At the r2SCAN level, vacancy on the C sublattice at the Si core of the 90° Shockley partial in the basal plane of SiC [P63mc] (4H polytype, Burgers vector 1/3⟨1-100⟩, line along ⟨11-20⟩, glide plane (0001), core structure: glide set, with the single-period reconstruction, one defect per 12.3 Å of line) shows a separation between the most favourable binding site and the centre of the dislocation core in charge state 0 of 2.0 Å and an excess Voronoi volume, in the undecorated dislocation core, of the lowest-energy site for defect charge 0 of -0.3 %.